First-principles data

crystal & symmetry & system & method & remark & result \\
\hline
SiC & P63mc & Sn on Si's site at the threading edge (a-type) dislocation, 4H polytype, Burgers vector 1/3⟨11-20⟩, line along [0001], glide plane (1-100), lowest core structure found, one defect per 10.1 Å of line & r2SCAN & - & distance from Sn to its nearest atom (at the core, charge 0) 2.13 Å; Löwdin charge of Sn (at the core, charge 0) 0.90 e; distance of its best site from the core's centre (charge 0) 0.8 Å; excess Voronoi volume of its best site in the clean core (charge 0) 36.3 % \\
an extra Sn atom in organosilicate glass (SiCOH) with one methyl group to three Si & - & charge +1, mean over cells' lowest sites & r2SCAN & this method missed its lab check; the glass is a bond-switching model & distance from Sn to its nearest atom 2.40 Å \\